Calculated properties

the iron oxide FeO (No. 189) was studied in r2SCAN+U, where its density equals 5.84 g/cm³ and its signed distance to the hull of all other phases (positive above) equals 112 meV/atom. As measured, FeO (Fm-3m) has a density of 5.6 g/cm³ (293 K). GdRhPd5Bi intermetallic (No. 123) was studied in r2SCAN, where its formation energy from the elements equals -0.47 eV per atom. the magnesium cobalt hydride MgCoH3 (No. 221) was studied in PBE, where its shear elastic modulus equals 62 GPa and its tensile modulus equals 159 GPa. the lithium tantalum sulfide Li3TaS4 (No. 11) (NM calculation) was studied in r2SCAN, where its mean atomic volume equals 19.2 Å3/atom. Within r2SCAN, cubic TiAl3 is found to have a formation energy from the elements of -0.41 eV per atom. When TiAl3 (γ, I4/mmm) is measured, the formation enthalpy is -142.3 kJ/mol. the lithium strontium arsenide Li2SrAs2 (No. 139) was studied in PBEsol, harmonic, where its softest optical mode frequency at q = 0 in GGA-PBEsol (negative if unstable) equals 73 cm-1, its ω_max(Γ) (PBEsol, no NAC) equals 391 cm-1, its lowest phonon frequency at cell-doubling q-points (PBEsol, negative if imaginary) equals 47 cm-1, its largest imaginary phonon frequency from PBEsol (shown as negative, 0 if none) equals 0 cm-1, its maximum lattice vibrational frequency at the PBEsol level equals 401 cm-1 and its average phonon frequency (PBEsol) equals 210 cm-1. Hg2TeS (No. 154) was studied in r2SCAN+rVV10, where its net spin moment equals 0.00 μ_B/atom. K2Si5S11 (No. 1) was studied in r2SCAN+rVV10, where its formation energy from the elements equals -0.90 eV per atom. Within r2SCAN, Ba2LuIrO6 (Fm-3m) is found to have a mean atomic volume of 14.2 Å3/atom. kagome FeSn (P6/mmm) was studied in PBE, where its formation energy from the elements equals 0.00 eV per atom. Within r2SCAN, RbLiSiF6 (P312) is found to have a density of 2.97 g/cm³, a signed distance to the hull of all other phases (positive above) of 18 meV/atom and an atomisation energy per atom of 4.72 eV per atom. the lithium manganese copper phosphide Li2Mn3CuP3 (No. 115) was studied in r2SCAN, where its mean atomic volume equals 15.5 Å3/atom. the potassium platinum telluride KPt2Te3 (No. 166) was studied in HSE06, where its theoretical min. direct gap equals 0.96 eV. Within r2SCAN+D4, monoclinic GeAs is found to have a mean atomic volume of 23.8 Å3/atom. Within r2SCAN, Zr4CoBe intermetallic (No. 97) is found to have a theoretical Eg of 0.00 eV. Within r2SCAN, TaMnCoAl intermetallic (No. 216) is found to have a bulk elastic modulus of 228 GPa. Within HSE06, CrO(OH) (No. 31) is found to have a theoretical min. direct gap of 4.58 eV. Within r2SCAN, the sodium copper iron sulfide NaCuFe2S4 (No. 4) is found to have a theoretical min. direct gap of 0.96 eV. CoZrF6 (P-1) was studied in r2SCAN+U, where its theoretical min. direct gap equals 4.03 eV. PrMg6Pt3 intermetallic (No. 38) was studied in r2SCAN, where its formation energy from the elements equals -0.66 eV per atom. Zn2AlSbTe2 (Imm2) was studied in r2SCAN+rVV10, where its density equals 5.19 g/cm³, its signed distance to the hull of all other phases (positive above) equals 17 meV/atom and its atomisation energy per atom equals 2.90 eV per atom. LaCuZn3 intermetallic (No. 63) was studied in r2SCAN, where its net spin moment equals 0.00 μ_B/atom. Within r2SCAN, the lutetium platinum silicide Lu2Pt3Si5 (No. 72) is found to have a formation energy from the elements of -0.94 eV per atom. Within r2SCAN+U, Ba3Ni2OsO9 (R3m) is found to have a mean atomic volume of 13.6 Å3/atom.